{"compound": "Ni2AlO4", "space_group": "I41/amd", "method": "GGA-PBE", "remark": "not the ground state", "mean atomic volume [Å^3/atom]": 9.7}
{"compound": "Ba2Cu2PSb", "space_group": "No. 187", "system": "(0001) plane strained biaxially by +1%", "method": "GGA-PBEsol", "εzz (z normal to the (0001) plane) [%]": -0.918}